DFT results

Calculations on an O atom (bonded to 2 In and 1 Ga; to 2 In, 1 Ga and 1 Zn without the defect; 2.38 Å from the defect) at an O vacancy holding one H (charge +1; as H on metal; the missing O was bonded to 3 In and 1 Zn; nearest metals Zn at 1.8 Å, In at 2.1 Å, In at 2.4 Å, In at 2.5 Å and Ga at 3.6 Å) in amorphous InGaZnO4 with r2SCAN (remark: such values missed their lab check; a learned potential made the glass) yield a C_Q(¹⁷O) of 4.31 MHz and a η_Q of 0.31.